crystal & symmetry & system & functional & remark & result \\
\hline
orthorhombic Mn$_{5}$FeCo$_{6}$ & Cmmm & - & r2SCAN+rVV10 & - & density of electronic states g(E) within roughly 0.4 eV on either side of the Fermi level 0.730 states/eV per atom; electron spin polarization in an energy window around E$_{F}$ 60.85 %; max. atomic spin moment m$_{s}$ 3.119 μ_B \\
TiVS3 & P21/m & Sb substituting for S (4-fold site), 1 in 18 & LDA & - & density of electronic states g(E) within roughly 0.4 eV on either side of the Fermi level 0.661 states/eV per atom \\
Ti5Ru4Al & P4/mmm & neutral H interstitial, 40-atom cell & r2SCAN & - & density of electronic states g(E) within roughly 0.4 eV on either side of the Fermi level 0.469 states/eV per atom \\
CaAu2Al & Pnma & - & mBEEF & - & density of electronic states g(E) within roughly 0.4 eV on either side of the Fermi level 0.329 states/eV per atom \\
tetragonal Sc$_{2}$PdAu & P4/mmm & Hf$_{Sc}$ center, 1 out of 16 & HSE06 & - & density of electronic states g(E) within roughly 0.4 eV on either side of the Fermi level 0.531 states/eV per atom \\
δ-Pd$_{2}$Al$_{3}$ & - & Cu$_{Pd}$ center, 1 out of 18 & vdW-DF-cx & - & density of electronic states g(E) within roughly 0.4 eV on either side of the Fermi level 0.239 states/eV per atom \\
Ca2PtAu & Amm2 & neutral Ca-on-Au antisite, 24-atom cell & LDA & - & density of electronic states g(E) within roughly 0.4 eV on either side of the Fermi level 0.446 states/eV per atom \\
TaZn7 & Fm-3m & neutral Ta-on-Zn antisite (next to 12 Zn), 32-atom cell & HSE06 & - & density of electronic states g(E) within roughly 0.4 eV on either side of the Fermi level 0.208 states/eV per atom \\
orthorhombic LaYPt$_{2}$ & Amm2 & Zr$_{La}$ center, 1 out of 6 & optB88-vdW & - & density of electronic states g(E) within roughly 0.4 eV on either side of the Fermi level 0.688 states/eV per atom \\
LaRh2P2 & P3221 & neutral H interstitial, 30-atom cell & OFR2 & - & density of electronic states g(E) within roughly 0.4 eV on either side of the Fermi level 0.506 states/eV per atom \\
AgBrCl & - & freestanding sheet & HSEsol & doubtful: the run may have ended in a false, metastable or unconverged electronic or spin state & density of electronic states g(E) within roughly 0.4 eV on either side of the Fermi level 0.701 states/eV per atom \\
TaTi2Sn2Se10 & P3m1 & P substituting for Se (site 9 of 10), 1 in 30 & rVV10 & - & density of electronic states g(E) within roughly 0.4 eV on either side of the Fermi level 0.451 states/eV per atom \\